1. alpha-Al<sub>2</sub>O<sub>3</sub> in R-3c, O<sub>i</sub>, charge +1, spin 1/2, about C1 symmetry, nucleus: O with 4 Al at 1.87 to 1.99 Å, 2.34 Å from the atom with the most spin: r2SCAN on HSE06 geometries e²qQ/h for ¹⁷O 1.83 MHz, Voronoi atomic spin population ρ 0.044 electrons
2. alpha-quartz SiO2 in P3221, Cu on Si's site, charge 0, spin 3/2, about C2 symmetry, nucleus: O with 1 Si at 1.63 Å and 1 Cu at 1.78 Å, 1.78 Å from the atom with the most spin, mean of 2 alike: r2SCAN on HSE06 geometries e²qQ/h for ¹⁷O -5.40 MHz, Voronoi atomic spin population ρ 0.405 electrons
3. baddeleyite-type HfO<sub>2</sub>, Ta<sub>Hf</sub>, charge 0, spin 1/2, about C1 symmetry, nucleus: O with 2 Hf at 2.04 to 2.14 Å and 1 Ta at 2.05 Å, 2.05 Å from the atom with the most spin: HSE (remark: the sign means little, as η is near 1) e²qQ/h for ¹⁷O -1.50 MHz, EFG asymmetry parameter η 0.91